crystal, symmetry, case, theory, remark, result
InP, F-43m, "recoiling P atom, bonded to 4 In, 144-atom cell at 0 K, kicked along [-0.08 -1 -0.75], 33° from pointing at a bonded neighbour, on a line that passes 0.7 Å from the P atom 4.1 Å ahead", r²SCAN molecular dynamics, -, greatest distance of the primary recoil atom from its original site for an initial kinetic energy of 6.91 eV 2.12 Å; greatest distance of the primary recoil atom from its original site for an initial kinetic energy of 8.29 eV 2.42 Å; greatest distance of the primary recoil atom from its original site for an initial kinetic energy of 9.95 eV 2.80 Å; greatest distance of the primary recoil atom from its original site for an initial kinetic energy of 11.9 eV 3.53 Å; greatest distance of the primary recoil atom from its original site for an initial kinetic energy of 14.3 eV 3.45 Å; greatest distance of the primary recoil atom from its original site for an initial kinetic energy of 15.7 eV 5.04 Å
AlAs, F-43m, "Al recoil, bonded to 4 As, 144-atom cell at 0 K, kicked along [0.34 0.92 -1], 49° from pointing at a bonded neighbour, on a line that passes 1.0 Å from the Al atom 3.9 Å ahead", r²SCAN molecular dynamics, -, greatest distance of the primary recoil atom from its original site for an initial kinetic energy of 6.91 eV 2.82 Å; greatest distance of the primary recoil atom from its original site for an initial kinetic energy of 8.29 eV 3.27 Å; greatest distance of the primary recoil atom from its original site for an initial kinetic energy of 9.09 eV 3.67 Å; greatest distance of the primary recoil atom from its original site for an initial kinetic energy of 9.95 eV 5.08 Å
GaSb, F-43m, "Ga recoil, bonded to 4 Sb, 144-atom cell at 0 K, kicked along [-1 0.15 0.55], 46° from pointing at a bonded neighbour, on a line that passes 1.2 Å from the Sb atom 4.9 Å ahead", r²SCAN molecular dynamics, -, greatest distance of the primary recoil atom from its original site for an initial kinetic energy of 20.6 eV 3.80 Å; greatest distance of the primary recoil atom from its original site for an initial kinetic energy of 22.6 eV 3.80 Å; greatest distance of the primary recoil atom from its original site for an initial kinetic energy of 24.8 eV 3.80 Å; greatest distance of the primary recoil atom from its original site for an initial kinetic energy of 27.1 eV 3.80 Å; greatest distance of the primary recoil atom from its original site for an initial kinetic energy of 29.7 eV 3.80 Å
Sb2Te3, -, "Sb recoil, tetradymite structure, bonded to 6 Te, 140-atom cell at 0 K, at r2SCAN+rVV10's lattice, kicked about 3° off [10-10], 42° from pointing at a bonded neighbour, on a line that passes 2.1 Å from the Te atom 2.4 Å ahead", r²SCAN molecular dynamics, -, greatest distance of the primary recoil atom from its original site for an initial kinetic energy of 6.91 eV 3.07 Å; greatest distance of the primary recoil atom from its original site for an initial kinetic energy of 8.29 eV 3.39 Å; greatest distance of the primary recoil atom from its original site for an initial kinetic energy of 9.09 eV 3.53 Å; greatest distance of the primary recoil atom from its original site for an initial kinetic energy of 9.95 eV 3.67 Å
SiC, P6_3mc, "C recoil, 4H polytype, on one of the polytype's inequivalent sites, bonded to 4 Si, 192-atom cell at 0 K, kicked along [-1 0.52 0.48 0.73], 45° from pointing at a bonded neighbour, on a line that passes 0.9 Å from the Si atom 4.3 Å ahead", r²SCAN molecular dynamics, -, greatest distance of the primary recoil atom from its original site for an initial kinetic energy of 11.9 eV 1.51 Å; greatest distance of the primary recoil atom from its original site for an initial kinetic energy of 14.3 eV 1.75 Å; greatest distance of the primary recoil atom from its original site for an initial kinetic energy of 17.2 eV 2.08 Å; greatest distance of the primary recoil atom from its original site for an initial kinetic energy of 20.6 eV 2.60 Å; greatest distance of the primary recoil atom from its original site for an initial kinetic energy of 24.8 eV 3.38 Å; greatest distance of the primary recoil atom from its original site for an initial kinetic energy of 27.1 eV 4.39 Å
ZnGaInO4, -, "O recoil, layered, Ga/Zn-ordered structure, axes b < a < c, bonded to 1 Ga and 3 In, 182-atom cell at 0 K, kicked along [1 -0.25 -0.31], 65° from pointing at a bonded neighbour, on a line that passes 0.7 Å from the O atom 4.5 Å ahead", r²SCAN molecular dynamics, "may be off, as a trajectory didn't conserve energy well", greatest distance of the primary recoil atom from its original site for an initial kinetic energy of 13.1 eV 3.95 Å
BN, -, "N recoil, hexagonal BN structure, bonded to 3 B, 192-atom cell at 0 K, at r2SCAN+rVV10's lattice, kicked along [0.76 -1 0.24 -0.22], 24° from pointing at a bonded neighbour, on a line that passes 0.6 Å from the B atom 1.3 Å ahead", r²SCAN molecular dynamics, -, greatest distance of the primary recoil atom from its original site for an initial kinetic energy of 11.9 eV 0.93 Å; greatest distance of the primary recoil atom from its original site for an initial kinetic energy of 17.2 eV 1.45 Å; greatest distance of the primary recoil atom from its original site for an initial kinetic energy of 20.6 eV 1.62 Å; greatest distance of the primary recoil atom from its original site for an initial kinetic energy of 24.8 eV 1.79 Å; greatest distance of the primary recoil atom from its original site for an initial kinetic energy of 29.7 eV 2.30 Å; greatest distance of the primary recoil atom from its original site for an initial kinetic energy of 32.6 eV 3.33 Å